Within HSE06, CaPtGeO6 (P-31c) is found to have a theoretical least direct gap of 0.77 eV.

CsSnH (P21/m) was studied in r2SCAN+rVV10, where its theoretical least direct gap equals 1.04 eV and its theoretical band gap with spin-orbit coupling equals 0.75 eV.

Tl2HCl3 (P-1) was studied in HSE06, where its theoretical least direct gap equals 4.29 eV, its theoretical band gap with spin-orbit coupling equals 4.02 eV and its theoretical least direct gap with spin-orbit coupling equals 4.06 eV.

silver cobalt fluoride (AgCoF3) (R-3c) was studied in HSE06, where its theoretical least direct gap equals 3.08 eV.

Within HSE06, C12H15N5O8 (P-1) is found to have a theoretical least direct gap of 3.98 eV and a theoretical band gap with spin-orbit coupling of 3.91 eV.

Within HSE06, C11H16ClN3O6S2 (P-1) is found to have a theoretical least direct gap of 4.22 eV and a theoretical band gap with spin-orbit coupling of 4.22 eV.

Within HSE06, manganese titanium selenide (MnTi2Se4) (C2/m) is found to have a theoretical least direct gap of 0.95 eV.

Within r2SCAN, potassium indium fluoride (KIn2F7) (Immm) is found to have a theoretical least direct gap of 4.81 eV.

Within HSE06, lithium silver indium fluoride (LiAgInF5) (C2/c) is found to have a theoretical least direct gap of 4.10 eV and a theoretical band gap with spin-orbit coupling of 4.00 eV.

Within HSE06, SrErF5 (C2/c) (remark: 4f levels left out) is found to have a theoretical least direct gap of 9.55 eV.

Within HSE06, Cd2Ga3CrO8 (R-3m) is found to have a theoretical least direct gap of 3.41 eV.

CsBa2Ti2F11 (I-4m2) was studied in HSE06, where its theoretical least direct gap equals 3.26 eV.

Within HSE06, IrICl2 (P-1) is found to have a theoretical least direct gap of 2.72 eV, a theoretical band gap with spin-orbit coupling of 2.57 eV and a theoretical least direct gap with spin-orbit coupling of 2.65 eV.

Within HSE06, cesium yttrium neptunium selenide (Cs2Y2NpSe6) (C2/m) is found to have a theoretical least direct gap of 2.58 eV.

stringhamite (CaCuSiO4·H2O) was studied in HSE06, where its theoretical least direct gap equals 4.20 eV.

Within HSE06, thallium palladium fluoride (Tl2PdF8) (C2/m) is found to have a theoretical least direct gap of 1.80 eV.

KGe2N3 (Cmc21) was studied in HSE06, where its theoretical least direct gap equals 3.25 eV and its theoretical band gap with spin-orbit coupling equals 3.25 eV.

CaSn2Te3 (P-3m1) was studied in r2SCAN+rVV10, where its theoretical least direct gap equals 0.75 eV and its theoretical band gap with spin-orbit coupling equals 0.52 eV.

Within HSE06, C14H18O7 (P21) is found to have a theoretical least direct gap of 5.63 eV and a theoretical band gap with spin-orbit coupling of 5.61 eV.

Within HSE06, barium indium thorium telluride (BaIn2ThTe4) (P2/m) is found to have a theoretical least direct gap of 0.57 eV, a theoretical band gap with spin-orbit coupling of 0.38 eV and a theoretical least direct gap with spin-orbit coupling of 0.52 eV.

NaRa4B3N6 (Im-3m) was studied in HSE06, where its theoretical least direct gap equals 3.73 eV, its theoretical band gap with spin-orbit coupling equals 2.27 eV and its theoretical least direct gap with spin-orbit coupling equals 3.52 eV.

Within HSE06, SnTe2Se6 (C2/m) is found to have a theoretical least direct gap of 1.02 eV, a theoretical band gap with spin-orbit coupling of 0.59 eV and a theoretical least direct gap with spin-orbit coupling of 0.91 eV.

LiTaO2 (P63/mmc) was studied in HSE06, where its theoretical least direct gap equals 2.71 eV, its theoretical band gap with spin-orbit coupling equals 2.47 eV and its theoretical least direct gap with spin-orbit coupling equals 2.47 eV.

calcium zinc arsenide (Ca2ZnAs2) (Ibam) was studied in HSE06, where its theoretical least direct gap equals 1.34 eV and its theoretical band gap with spin-orbit coupling equals 0.85 eV.